Compound, Symmetry, Case, Theory, Remark, Result
SrCaRu2O6, No. 123, pressure: 8 GPa, PBEsol+D3(BJ)-ATM, doubtful, DOS near EF (about ±0.2 eV) 0.498 states/eV per atom; maximum spin magnetic moment on a single atom 0.841 μB
ordered InAs0.5Sb0.5, No. 115, -, SCAN, -, DOS near EF (about ±0.2 eV) 0.406 states/eV per atom
CdCo2O3, P3m1, at 16 GPa, RPBE, -, DOS near EF (about ±0.2 eV) 0.717 states/eV per atom; spin polarization around the Fermi energy -30.64 %; maximum spin magnetic moment on a single atom 2.184 μB
ZrTiV2Si4, Pmm2, -, PBE, -, DOS near EF (about ±0.2 eV) 0.594 states/eV per atom
AuCu3-type ScIn3, -, -, r²SCAN, doubtful, DOS near EF (about ±0.2 eV) 0.487 states/eV per atom; average electron speed at the Fermi level 6.067 10⁵ m/s
Zr4AlInN2, P-6m2, -, PBEsol, -, DOS near EF (about ±0.2 eV) 0.385 states/eV per atom
ZrTiWSi6, No. 3, -, r²SCAN, -, DOS near EF (about ±0.2 eV) 0.237 states/eV per atom
LiNbNCl, No. 187, ε_biax = +0.8% in the (0001) plane, r2SCAN+D3(BJ), -, DOS near EF (about ±0.2 eV) 0.505 states/eV per atom; E(ε) − E(0) 1.863 meV per atom; average in-plane stress (σxx + σyy)/2 (tensile > 0) 2.931 GPa
PtOS, No. 65, -, PBEsol, -, DOS near EF (about ±0.2 eV) 0.659 states/eV per atom
Pb2Si, Imm2, -, r²SCAN, -, DOS near EF (about ±0.2 eV) 0.168 states/eV per atom
Zr2NbO6, P-3m1, -, SCAN, -, DOS near EF (about ±0.2 eV) 0.675 states/eV per atom
GaSn, No. 44, ε_biax = +2% in the (001) plane, r²SCAN, -, DOS near EF (about ±0.2 eV) 0.470 states/eV per atom